| compound | system | method | remark | result |
|---|---|---|---|---|
| defect-free O site near the all-amorphous interface of Al₂O₃ on InGaZnO₄ | 1.5 Å into the amorphous InGaZnO4 from interface 1, total charge +1, reaction: O-H → H on another O, sought towards the channel's middle | r2SCAN + transition-state theory with a kT/h prefactor | one path at one site in one model; not checked against measurements | log10 of the zero-point-corrected forward rate per second (at 125 °C) 5.4; log10 of the zero-point-corrected forward rate per second (at 400 °C) 8.7; log10 of the zero-point-corrected reverse rate per second (at 125 °C) 10.6; log10 of the zero-point-corrected reverse rate per second (at 400 °C) 11.8 |
| near-interfacial V_O in an amorphous HfO₂/Al₂O₃ bilayer, both layers amorphous | 5.0 Å into the amorphous Al2O3 from interface 1, total charge +2, reaction: H in the O vacancy + H on a nearby anion → the vacancy + H2 | r2SCAN + transition-state theory with a kT/h prefactor | one path at one site in one model; not checked against measurements | log10 of the zero-point-corrected forward rate per second (at 125 °C) -1.3; log10 of the zero-point-corrected forward rate per second (at 400 °C) 4.7; log10 of the zero-point-corrected reverse rate per second (at 125 °C) 10.0; log10 of the zero-point-corrected reverse rate per second (at 400 °C) 11.4 |
| SiO2 on Si(001) (model 2) | Si dangling bond (backed by three Si, a centre of the Pb family) near the interface, 1.2 Å into the Si from interface 2, total charge 0, reaction: Si-H + H2O → Si-OH + H2 | RPBE + transition-state theory with a kT/h prefactor | one path at one site in one model; a route with other bond changes is lower; not checked against measurements | log10 of the zero-point-corrected forward rate per second (at 125 °C) -7.1; log10 of the zero-point-corrected forward rate per second (at 400 °C) 1.3; log10 of the zero-point-corrected reverse rate per second (at 125 °C) -12.4; log10 of the zero-point-corrected reverse rate per second (at 400 °C) -1.9 |
| a Si dangling bond (backed by three N) near the interface of Si3N4 on the polar faces of GaN | 1.0 Å into the amorphous Si3N4 from interface 2, the N face, (000-1), of GaN against Si3N4, total charge 0, reaction: Si-H → bare Si + H on a nearby anion | RPBE + transition-state theory with a kT/h prefactor | one path at one site in one model; the bonds that change differ from those named; not checked against measurements | log10 of the zero-point-corrected forward rate per second (at 125 °C) -8.9; log10 of the zero-point-corrected forward rate per second (at 400 °C) 0.2; log10 of the zero-point-corrected reverse rate per second (at 125 °C) 8.9; log10 of the zero-point-corrected reverse rate per second (at 400 °C) 10.8 |
| Ge dangling bond with mixed back-bonding (two Si, one Ge) near SiO₂-covered relaxed Si₀.₅Ge₀.₅(001) | 0.9 Å into the Si0.5Ge0.5 from interface 1, total charge 0, reaction: Ge• + H2 → Ge-H + H | r2SCAN+rVV10 + transition-state theory with a kT/h prefactor | one path at one site in one model; the released atom ends up bonded, not free; the same calculation in HSE06 missed its lab check | log10 of the zero-point-corrected forward rate per second (at 125 °C) -2.8; log10 of the zero-point-corrected forward rate per second (at 400 °C) 3.9; log10 of the zero-point-corrected reverse rate per second (at 125 °C) 0.5; log10 of the zero-point-corrected reverse rate per second (at 400 °C) 5.8 |
| a Ge dangling bond (backed by two Si and one Ge) near the interface of SiO2 on relaxed Si0.75Ge0.25(001) | 0.9 Å into the Si0.75Ge0.25 from interface 1, total charge +1, reaction: Ge-H + H on an anion → bare Ge + H2 | HISS + transition-state theory with a kT/h prefactor | one path at one site in one model; the reactants have a lower arrangement; the same calculation in HSE06 missed its lab check | log10 of the zero-point-corrected forward rate per second (at 125 °C) 9.4; log10 of the zero-point-corrected forward rate per second (at 400 °C) 11.1 |
| near-interfacial V_O in an amorphous HfO₂/InGaZn₄O₇ bilayer, both layers amorphous | 2.7 Å into the amorphous InGaZn4O7 from interface 1, total charge +1, reaction: H in the O vacancy → the vacancy + H on a nearby anion | HISS + transition-state theory with a kT/h prefactor | one path at one site in one model; the reactants have a lower arrangement; not checked against measurements | log10 of the zero-point-corrected forward rate per second (at 125 °C) -5.0; log10 of the zero-point-corrected forward rate per second (at 400 °C) 2.6 |
| regular Zn-O bond near the a-SiO₂/a-InGaZnO₄ interface | 0.6 Å into the amorphous SiO2 from interface 1, total charge 0, reaction: among the atoms of Zn-O + NH3, a step that breaks In-O, In-O, Zn-O, Zn-O, Zn-O, Si-N and N-H and forms In-O, Zn-N, Zn-O, Zn-N and O-H | HISS + transition-state theory with a kT/h prefactor | one path at one site in one model; a more direct path may be much lower; may include a change elsewhere in the stack; not checked against measurements | log10 of the zero-point-corrected forward rate per second (at 125 °C) -38.4; log10 of the zero-point-corrected forward rate per second (at 400 °C) -17.2; log10 of the zero-point-corrected reverse rate per second (at 125 °C) -8.5; log10 of the zero-point-corrected reverse rate per second (at 400 °C) 0.5 |
| an O vacancy near the interface of amorphous Al2O3 on amorphous In3GaZn2O8 | 2.4 Å into the amorphous In3GaZn2O8 from interface 2, total charge +1, reaction: H in the O vacancy → the vacancy + H on a nearby anion | HSE06 + transition-state theory with a kT/h prefactor | one path at one site in one model; may include a change elsewhere in the stack; not checked against measurements | log10 of the zero-point-corrected forward rate per second (at 125 °C) 1.6; log10 of the zero-point-corrected forward rate per second (at 400 °C) 6.4; log10 of the zero-point-corrected reverse rate per second (at 125 °C) 0.9; log10 of the zero-point-corrected reverse rate per second (at 400 °C) 6.0 |
| gallium dangling bond back-bonded to three nitrogen atoms near the interface of SiO₂ on polar Al₀.₂₅Ga₀.₇₅N faces | 0.6 Å into the Al0.25Ga0.75N from interface 1, the metal face, (0001), of Al0.25Ga0.75N against SiO2, total charge 0, reaction: Ga• + H2 → Ga-H + H | HSE06 + transition-state theory with a kT/h prefactor | one path at one site in one model; the H2 is bound to the site; the released atom ends up bonded, not free; not checked against measurements | log10 of the zero-point-corrected forward rate per second (at 125 °C) 1.5; log10 of the zero-point-corrected forward rate per second (at 400 °C) 6.4; log10 of the zero-point-corrected reverse rate per second (at 125 °C) 3.4; log10 of the zero-point-corrected reverse rate per second (at 400 °C) 7.5 |
| regular Si-O bond near the interface of SiO2 on GaN(1-100) | 1.3 Å into the amorphous SiO2 from interface 1, total charge 0, reaction: Si-O + H2 → Si-H + H-O | HSE06 + transition-state theory with a kT/h prefactor | one path at one site in one model; not checked against measurements | log10 of the zero-point-corrected forward rate per second (at 125 °C) -24.3; log10 of the zero-point-corrected forward rate per second (at 400 °C) -8.9; log10 of the zero-point-corrected reverse rate per second (at 125 °C) -3.4; log10 of the zero-point-corrected reverse rate per second (at 400 °C) 3.5 |
| near-interface Ge dangling bond backed by three Ge, GeO₂ on Ge(001) | 0.9 Å into the Ge from interface 1, total charge 0, reaction: Ge-H + H2O → Ge-OH + H2 | HISS + transition-state theory with a kT/h prefactor | one path at one site in one model; not checked against measurements | log10 of the zero-point-corrected forward rate per second (at 125 °C) -9.5; log10 of the zero-point-corrected forward rate per second (at 400 °C) -0.1 |
| regular O atom near the interface of amorphous Al2O3 on β-Ga2O3(-201) | 2.6 Å into the amorphous Al2O3 from interface 2, total charge +1, reaction: O-H → H on another O, sought towards the channel's middle | r2SCAN + transition-state theory with a kT/h prefactor | one path at one site in one model; not checked against measurements | log10 of the zero-point-corrected forward rate per second (at 125 °C) 10.5; log10 of the zero-point-corrected forward rate per second (at 400 °C) 11.7 |
| a Si dangling bond (backed by three C) near the interface of SiO2 on the polar faces of 4H-SiC (model 3) | 0.6 Å into the 4H-SiC from interface 1, the Si face, (0001), of 4H-SiC against SiO2, total charge 0, reaction: Si• + H2 → Si-H + H | LC-ωPBE + transition-state theory with a kT/h prefactor | one path at one site in one model; the released atom ends up bonded, not free; the reactants have a lower arrangement; the same calculation in HSE06 missed its lab check | log10 of the zero-point-corrected forward rate per second (at 125 °C) 5.8; log10 of the zero-point-corrected forward rate per second (at 400 °C) 8.9 |
| a regular Si-Si bond near the interface of Si4O5N2 on Si(001) | 1.0 Å into the Si from interface 1, total charge 0, reaction: among the atoms of Si-Si + HCl, a step that breaks Si-Si and Cl-H and forms Si-H, Si-Cl and Si-H | HISS + transition-state theory with a kT/h prefactor | one path at one site in one model; a more direct path may be much lower; not checked against measurements | log10 of the zero-point-corrected forward rate per second (at 125 °C) -2.2; log10 of the zero-point-corrected forward rate per second (at 400 °C) 4.2; log10 of the zero-point-corrected reverse rate per second (at 125 °C) 1.5; log10 of the zero-point-corrected reverse rate per second (at 400 °C) 6.4 |
| an As dangling bond (backed by two Ga) near the interface of Al2O3 on As-terminated GaAs(001) | 0.7 Å into the GaAs from interface 1, the upper As-terminated (001) face of GaAs against Al2O3, total charge +1, reaction: As-H + H on an anion → bare As + H2 | HISS + transition-state theory with a kT/h prefactor | one path at one site in one model; the bonds that change differ from those named; not checked against measurements | log10 of the zero-point-corrected forward rate per second (at 125 °C) 10.3; log10 of the zero-point-corrected forward rate per second (at 400 °C) 11.6; log10 of the zero-point-corrected reverse rate per second (at 125 °C) -15.6; log10 of the zero-point-corrected reverse rate per second (at 400 °C) -3.7 |
| a Ga dangling bond (backed by three N) near the interface of HfO2 on GaN(0001) | 0.7 Å into the GaN from interface 1, the Ga face, (0001), of GaN against HfO2, total charge +1, reaction: Ga-H + H on an anion → bare Ga + H2 | HISS + transition-state theory with a kT/h prefactor | one path at one site in one model; not checked against measurements | log10 of the zero-point-corrected forward rate per second (at 125 °C) 2.8; log10 of the zero-point-corrected forward rate per second (at 400 °C) 7.2; log10 of the zero-point-corrected reverse rate per second (at 125 °C) 6.8; log10 of the zero-point-corrected reverse rate per second (at 400 °C) 9.5 |
| an O vacancy near the interface of amorphous Al2O3 on amorphous InGa3Zn2O8 | 2.0 Å into the amorphous Al2O3 from interface 1, total charge +2, reaction: H in the O vacancy + H on a nearby anion → the vacancy + H2 | r2SCAN + transition-state theory with a kT/h prefactor | one path at one site in one model; not checked against measurements | log10 of the zero-point-corrected forward rate per second (at 125 °C) -5.9; log10 of the zero-point-corrected forward rate per second (at 400 °C) 2.0; log10 of the zero-point-corrected reverse rate per second (at 125 °C) 6.3; log10 of the zero-point-corrected reverse rate per second (at 400 °C) 9.2 |
| S vacancy near the interface of a-SiO₂ on ML MoS₂ | 1.5 Å into the monolayer MoS2 from interface 1, total charge +2, reaction: H in the S vacancy + H on a nearby anion → the vacancy + H2 | r2SCAN+rVV10 + transition-state theory with a kT/h prefactor | one path at one site in one model; the H2 is bound to the site; not checked against measurements | log10 of the zero-point-corrected forward rate per second (at 125 °C) 10.3; log10 of the zero-point-corrected forward rate per second (at 400 °C) 11.6 |
| Si dangling bond (backed by one Ge, one O and one Si) near the interface of HfO₂/SiO₂ on Si₀.₅Ge₀.₅(001) strained to Si | 0.4 Å into the Si0.5Ge0.5 from interface 4, the lower (001) face of Si0.5Ge0.5 against SiO2, total charge 0, reaction: Si• + H2 → Si-H + H | RPBE + transition-state theory with a kT/h prefactor | one path at one site in one model; the released atom ends up bonded, not free; the same calculation in HSE06 missed its lab check | log10 of the zero-point-corrected forward rate per second (at 125 °C) 1.7; log10 of the zero-point-corrected forward rate per second (at 400 °C) 6.5 |
| an O vacancy near the interface of amorphous HfO2 on amorphous In2O3 | 0.5 Å into the amorphous In2O3 from interface 2, total charge +1, reaction: H in the O vacancy → the vacancy + H on a nearby anion | HSE06 + transition-state theory with a kT/h prefactor | one path at one site in one model; an end point may not be fully relaxed; may include a change elsewhere in the stack; not checked against measurements | log10 of the zero-point-corrected forward rate per second (at 125 °C) 0.9; log10 of the zero-point-corrected forward rate per second (at 400 °C) 6.0 |
| V_O near the a-Al₂O₃/bixbyite-In₂O₃(001) interface | 4.8 Å into the bixbyite In2O3 from interface 2, total charge +1, reaction: H in the O vacancy → the vacancy + H on a nearby anion | HSE06 + transition-state theory with a kT/h prefactor | one path at one site in one model; not checked against measurements | log10 of the zero-point-corrected forward rate per second (at 125 °C) -6.0; log10 of the zero-point-corrected forward rate per second (at 400 °C) 2.0; log10 of the zero-point-corrected reverse rate per second (at 125 °C) 2.8; log10 of the zero-point-corrected reverse rate per second (at 400 °C) 7.2 |
| In dangling bond with two P and one O back bonds near the interface between Al₂O₃ and In-terminated InP(001) | 0.5 Å into the InP from interface 1, the upper cation-terminated (001) face of InP against Al2O3, total charge 0, reaction: In• + H2 → In-H + H | r2SCAN+rVV10 + transition-state theory with a kT/h prefactor | one path at one site in one model; the released atom ends up bonded, not free; not checked against measurements | log10 of the zero-point-corrected forward rate per second (at 125 °C) -1.1; log10 of the zero-point-corrected forward rate per second (at 400 °C) 4.8 |
| DB_Si (Ge2O back-bond configuration) near the Si₀.₇₅Ge₀.₂₅(001)/SiO₂/HfO₂ interface (Si₀.₇₅Ge₀.₂₅ at the in-plane lattice constant of Si) | 0.4 Å into the Si0.75Ge0.25 from interface 4, the lower (001) face of Si0.75Ge0.25 against SiO2, total charge 0, reaction: among the atoms of Si• + H2S, a step that breaks Hf-S and forms Si-S and Hf-H | RPBE + transition-state theory with a kT/h prefactor | one path at one site in one model; a more direct path may be much lower; not checked against measurements | log10 of the zero-point-corrected forward rate per second (at 125 °C) 7.6; log10 of the zero-point-corrected forward rate per second (at 400 °C) 10.0; log10 of the zero-point-corrected reverse rate per second (at 125 °C) 10.4; log10 of the zero-point-corrected reverse rate per second (at 400 °C) 11.6 |